Computed values

SiGe$_{2}$ (P$\bar{3}$m1) was studied in AM05, where its volume equals 22.1 Å³ per atom.